DFT results

Within r²SCAN+rVV10, tetragonal BAsO4(100) covered by cubic KCl(100) is found to have a work of separation W_sep of 0.168 J/m², a shortest nearest-neighbour distance across the interface of 2.77 angstrom and an interfacial dipole shift of -0.129 eV.